| Compound | System | Method | Born effective charge Z* of Y (average) [e] | Born effective charge Z* of Hf (average) [e] | Born effective charge Z* of Mo (average) [e] | Born effective charge Z* of O (average) [e] |
|---|---|---|---|---|---|---|
| (Y, Mo) co-doped monoclinic HfO2 (P21/c) with 6.25% Y and 3.12% Mo on the cation sites | stress-free, one quasi-random Hf29Y2MoO64 cell | r2SCAN+rVV10 | 3.96 | 5.17 | 6.23 | -2.56 |